First-principles data

## Ti diffusion along the Σ5 (001) twist grain boundary in fcc Rh
DFT-r2SCAN results
remark: this method missed its lab check
activation energy Q for diffusion parallel to [310], incl. any defect formation: 1.95 eV
activation energy Q for diffusion parallel to [-130], incl. any defect formation: 1.97 eV